With ωB97M(2) with measured sublimation enthalpies, we obtain for the reaction Ru(cymene)(tmm)(g) + 14 HCHO(g) → Ru(s) + 7 C2H2(g) + 14 CO(g) + 17 H2(g) (cymene: p-cymene, tmm: trimethylenemethane) (remark: the same calculation in ωB97M-V missed its lab check) a heat of reaction at 298 K (ΔH) of 15.86 eV.

With DFT (r2SCAN), we obtain for an O atom (bonded to 3 Ga at 1.83 to 2.00 Å) (the lower in coupling of 2 such) in a-Ga$_2$O$_3$ (pristine structure from quench run 7) (remark: such values missed their lab check; a learned potential made the glass; the sign means little, as η is near 1) a ¹⁷O quadrupole coupling C_Q (eQV_zz/h) of -4.12 MHz and an EFG tensor asymmetry of 1.

With hybrid DFT (HSE06), we obtain for substitutional Ge neighboring substitutional S in diamond cubic Si (net magnetization 0 μB (q = +2), 1 μB (q = +1)) a charge-state transition level (+2/+1) referenced to the VBM of 0.51 eV and a charge-state transition level (+2/+1) under the CBM of 0.63 eV.

With DFT (PBEsol), we obtain for the band of the C-H stretch of CH bonded to two C and Ru (4 modes per cell) at the reacting site after the step O-H* + Ru(EtCp)(dmpd) → O-Ru(EtCp)* + Hdmpd (dmpd = 2,4-dimethylpentadienyl) on hydroxyl-terminated monoclinic HfO$_2$(-111) with 2.3 terminal and 2.3 bridged OH per nm² (lateral cell size 1.3 nm²) (remark: such values missed their lab check in r2SCAN+rVV10; the product may have lower forms) an intensity-weighted ⟨ν̃_harm⟩ of 3128 cm^-1.

Calculations on a surface Pt atom (bonded to 9 Pt, and to Co of the adsorbate; level with the adsorbate-free surface's top heavy atom) beside the adsorbed product of the step CCTBA → CO* + C11H10Co2O5* (CCTBA dissociates at its Co-C bond) on pristine Pt(111) (surface coverage 0.94 nm⁻²) with r2SCAN ΔSCF on r2SCAN+rVV10 geometries (remark: its lab check passed, but had no case like this; the program warned about the relaxation's electronic state; the product may have lower forms) yield a Pt 4f7/2 binding energy (referenced to the Fermi level, calibrated to one measured line) of 70.98 eV, a Pt 4f7/2 chemical shift referenced to the substrate's own Pt 4f7/2 line of -0.08 eV, a Pt 4f7/2 initial-state shift vs. the substrate line of -0.24 eV and a core-hole screening contribution to the Pt 4f7/2 BE shift relative to the substrate signal of 0.16 eV.

With DFT (r2SCAN), we obtain for a suspended 2.04 nm diameter [100]-oriented nanowire of MoSi$_2$ in I4/mmm, #139 (78-atom Mo$_{26}$Si$_{52}$ repeat unit) (remark: magnetic here, unlike the bulk, perhaps spuriously) an average relaxation-induced bond strain with respect to the ideal as-cut geometry of -0.7 % and a maximum wire width measured from nucleus to nucleus of 19.7 Å.

With r2SCAN+rVV10, we obtain for SiF4 adsorbed on bare GaN(10-10) (coverage 1.01 per nm², intact) (remark: partly dissociated, with a bond stretched by over 18%) a shortest adsorbate–surface F–Ga distance of 1.92 Å, a shortest adsorbate–surface Si–N distance of 1.73 Å and a largest-magnitude change in Si-F bond length on adsorption (signed) of 0.359 Å.

With HSE06-D3(BJ), we obtain for the band of the Al-O stretch of OH bonded to Al (2 modes per cell) at the reacting site after the step O-H* + HfCl4 → O-HfCl3* + HCl on AlN(10-10), with one OH on each top Al and one H on each top N (0.9 nm² cell) (remark: the product may have lower forms) an intensity-weighted ⟨ν̃_harm⟩ of 829 cm^-1.

With ωB97M-V//ωB97X-D3(BJ), we obtain for the gas-phase ligand exchange Ru(MeCp)2 + AlCl3 → Ru(MeCp)Cl + Al(MeCp)Cl2 (remark: not checked against measurements) an enthalpy of the singlet transition state for step 1 of 2 relative to the separated reactants at 298 K of 48.2 kJ/mol.

With LC-ωPBE-D3(BJ)/SMD//B3LYP-D4 with no outer waters, we obtain for the aqueous conversion of [Cu(C2H4NO2)3]⁻ (distorted square pyramidal, doublet, ligand bound by 3 amine N and 2 carboxyl O) to [Cu(C2H4NO2)3(H2O)]⁻ (square pyramidal, doublet, ligand bound by 3 amine N and 1 carboxyl O) (balanced by liquid water; ligand, in any protonation state: glycinate) (remark: not checked against measurements) a ΔG⦵ at 25 °C of 23.6 kJ/mol.

Calculations on the gas-phase ligand exchange Ni(CH2CHCH2)Cp + Al(N(CH3)2)3 → Ni(N(CH3)2)Cp + Al(CH2CHCH2)(N(CH3)2)2 with r2SCAN-D4 on a saddle from the learned potential OrbMol-v2 (remark: not checked against measurements; DFT didn't confirm this saddle) yield an electronic energy of the transition structure in step 1 of the 2-step singlet mechanism referenced to the isolated reactants of 9.5 kJ/mol.

Calculations on the gas-phase reaction SiH(CH$_3$)$_3$ + CH$_3$CH$_2$OH → SiH(CH$_3$)$_2$(OCH$_2$CH$_3$) + CH$_4$ with PW6B95-D3(BJ)//ωB97X-D3(BJ) (remark: the same calculation in ωB97M-V missed its lab check on activation energies) yield an enthalpy of the singlet transition state relative to the separated reactants at 298 K of 171.8 kJ/mol.